DFT results

| compound | symmetry | system | theory | remark | result |
|---|---|---|---|---|---|
| BaHgO2 | R-3m | - | G₀W₀@r2SCAN (with r2SCAN's spin-orbit coupling added) | - | calculated smallest direct gap from G0W0 with spin-orbit coupling 4.62 eV; calculated E_g,dir − E_g (G0W0+SOC) 0.00 eV |
| Ta3Ge2 | P4/mbm | - | r2SCAN | - | E_form of the lowest-energy stoichiometric antisite pair 3.17 eV |
| Cd5SeS4 | R3m | - | derived from HSE06, and from the study of doping limits (r2SCAN+rVV10, against HSE06's band edges) | - | Fermi energy range ΔE_F between the two doping limits 2.65 eV |
| olivine-type CaMgGeO4 | - | - | HSE06 | - | calculated direct band gap 5.53 eV |
| LiHfNi4 | F-43m | - | r2SCAN+rVV10 | - | formation energy per atom -0.3 eV atom⁻¹ |
| CdGe3Te4 | Pm | - | r2SCAN+rVV10 | - | calculated band-gap energy 0.0 eV |
| Mg2Rh3Zn | Cmmm | - | r2SCAN | - | bulk modulus 146 GPa |
| CrNi27Si26 | Pm-3m | - | r2SCAN | the magnetic order is undecided | site magnetic moment (max.) 3.20 μ_B; saturation magnetization 0.09 T; magnitude of the spin polarisation P at the Fermi energy 2 % |
| Cd3BeTe4 | P-43m | interstitial Cl | the study of a defect in DD-RSH-CAM (with r2SCAN+rVV10's lattice and size correction) | - | E_C − E_D (DD-RSH-CAM) 1.80 eV; acceptor charge transition level (CTL) of the defect above E_V in DD-RSH-CAM 0.63 eV; DD-RSH-CAM energy separation between the deepest defect level and the nearer of the VBM and CBM 0.63 eV |
| Ni2SbTe2 | P63/mmc | (0001) surface, no spin | r2SCAN+rVV10 | - | E_surf 0.2 J m⁻² |
| PrNiRh | Imma | - | r2SCAN | - | formation energy per atom -0.5 eV atom⁻¹ |
| Li5GaGe2O8 | P21 | - | r2SCAN | - | total magnetic moment per atom 0.0 μ_B/atom |
| Ca(OH)2 | P21/c | - | a fit to the RPA's screening (on r2SCAN's bands) | - | inverse screening radius 1.42 Å⁻¹ |
| NiRu11O48 | P1 | - | r2SCAN+rVV10 | - | formation energy per atom -0.6 eV atom⁻¹ |
| Pd6Ag3Te | P21/m | O at an interstitial site | r2SCAN | - | binding energy (BE) of one additional O atom -0.47 eV; relaxation volume Ω_rel of an interstitial oxygen atom 10.9 Å^3; change in the cell's net magnetic moment due to a single oxygen interstitial 0.00 μ_B |
| IrB2 | C2/m | - | a learned potential, on a structure that the potential relaxed and DFT didn't | - | V_MLIP (MLIP-relaxed geometry, not DFT-relaxed) 9.43 A^3/atom; E_f (MLIP energy and geometry, not DFT-relaxed) 0.177 eV atom⁻¹; ΔE_MLIP vs. competing phases (MLIP-relaxed, not DFT-relaxed) 318 meV/atom |